Simulation summary

reaction (Cp)* → CHCHCHCHCH* on Si-terminated hexagonal MoSi2(10-11) / r2SCAN+rVV10//rev-vdW-DF2 (remark: the same calculation in rev-vdW-DF2 missed its lab check) / E$_{a}$ from the adsorbed reactant 1.02 eV
amorphous InGaZnO4, O atom (bonded to 2 In, 1 Ga and 1 Zn; 2.99 Å from the defect) at an O vacancy (charge 0; the missing O was bonded to 3 In and 1 Zn; nearest metals Zn at 1.6 Å, In at 2.0 Å, In at 2.3 Å, In at 2.5 Å and Zn at 3.0 Å) / r2SCAN (remark: such values missed their lab check; a learned potential made the glass) / ¹⁷O C_Q 1.95 MHz / EFG asymmetry parameter η 0.30